We ran DFT-LDA on thiospinel Co₂CuS₄ and found that its mean density of states in a window of roughly ±0.4 eV centred on EF is 0.516 states/eV per atom.

When hafnium substituting for titanium (HfTi) in L12 TiPd₃ (sublattice concentration 1/8) is calculated with vdW-DF-cx, the mean density of states in a window of roughly ±0.4 eV centred on EF is 0.353 states/eV per atom.

When Zr substituting for Sn in SnPtSe4 [P2/m] (1 in 4) is calculated with optB88-vdW, the mean density of states in a window of roughly ±0.4 eV centred on EF is 0.158 states/eV per atom.

We ran rSCAN on TiNbC2 [R-3m] and found that its mean density of states in a window of roughly ±0.4 eV centred on EF is 0.299 states/eV per atom.

We ran DFT-LDA on a neutral missing silicon atom (VSi) in CoNi₃Si₈ [Pm-3m, No. 221] (24-atom supercell) and found that its mean density of states in a window of roughly ±0.4 eV centred on EF is 0.267 states/eV per atom.

When RuPtAl2 [Fm-3m] is calculated with LAK, the mean density of states in a window of roughly ±0.4 eV centred on EF is 0.300 states/eV per atom.

When a neutral nitrogen interstitial (Nᵢ) in NiCuAl [P3m1, No. 156] (27-atom supercell) is calculated with MS2, the mean density of states in a window of roughly ±0.4 eV centred on EF is 0.565 states/eV per atom.

We ran rev-vdW-DF2 on gallium substituting for aluminum (GaAl) in Ni₁₂Al₂BiSb [Fmm2, No. 42] (sublattice concentration 1/4) and found that its mean density of states in a window of roughly ±0.4 eV centred on EF is 0.809 states/eV per atom.

When neutral antisite nickel on the boron sublattice (NiB) in LaNi₂B₂C [I4/mmm, No. 139] (30-atom supercell) is calculated with LAK, the mean density of states in a window of roughly ±0.4 eV centred on EF is 0.358 states/eV per atom.

When a sheet of Sn2ReWS8 is calculated with GGA-PBE, the mean density of states in a window of roughly ±0.4 eV centred on EF is 0.276 states/eV per atom.

We ran r²SCAN on KNi2Se2 [I4/mmm] and found that its mean density of states in a window of roughly ±0.4 eV centred on EF is 1.016 states/eV per atom.

When SrGa₄ [I4/mmm, No. 139] is calculated with r²SCAN, the mean density of states in a window of roughly ±0.4 eV centred on EF is 0.217 states/eV per atom.

We ran r²SCAN on breithauptite (NiSb) [P6₃/mmc, No. 194] and found that its mean density of states in a window of roughly ±0.4 eV centred on EF is 0.485 states/eV per atom.

When Ga substituting for Al (next to 9 Al and 5 Ru) in Ru2Al3 [I4/mmm] (1 in 27) is calculated with optB88-vdW, the mean density of states in a window of roughly ±0.4 eV centred on EF is 0.319 states/eV per atom.

We ran r²SCAN on neutral antisite silicon on the germanium sublattice (SiGe) (6-fold site) in Ni₃IrGe₂Si₂ [I4mm, No. 107] (32-atom supercell) and found that its mean density of states in a window of roughly ±0.4 eV centred on EF is 0.223 states/eV per atom.

When antimony substituting for germanium (SbGe) (next to 3 Sn and 3 Zr) in Zr₄Ge₃Sn [P3m1, No. 156] (+2.4% biaxial strain in the (0001) plane (indexed on the ordered cell), 16.7% Sb doping) is calculated with GGA-PBE, the mean density of states in a window of roughly ±0.4 eV centred on EF is 0.790 states/eV per atom.

We ran GGA-PBE on neutral antisite mercury on the iodine sublattice (HgI) in Hg₂AsI [R3m, No. 160] (28-atom supercell) and found that its mean density of states in a window of roughly ±0.4 eV centred on EF is 0.212 states/eV per atom.

We ran r²SCAN on Si substituting for Ge in LaCu2Ge2 [I4/mmm] (10% Si) and found that its mean density of states in a window of roughly ±0.4 eV centred on EF is 0.262 states/eV per atom.

When NiPt15 [Im-3m] is calculated with TPSS, the mean density of states in a window of roughly ±0.4 eV centred on EF is 1.616 states/eV per atom.

When Nb₂RuWO₈ [P-1, No. 2] is calculated with GGA-PBE, the mean density of states in a window of roughly ±0.4 eV centred on EF is 0.711 states/eV per atom.

When CdSnSb₂ [P3m1, No. 156] is calculated with WC, the mean density of states in a window of roughly ±0.4 eV centred on EF is 0.265 states/eV per atom.

When a neutral missing nickel atom (VNi) in C16 Zr₂Ni [I4/mcm, No. 140] (24-atom supercell) is calculated with GGA-PBE, the mean density of states in a window of roughly ±0.4 eV centred on EF is 1.204 states/eV per atom.

When Ti4Nb3Al9 [P4/mmm] is calculated with WC, the mean density of states in a window of roughly ±0.4 eV centred on EF is 0.639 states/eV per atom.

We ran optB88-vdW on WZrTe₄ [Pmn2₁, No. 31] and found that its mean density of states in a window of roughly ±0.4 eV centred on EF is 0.522 states/eV per atom.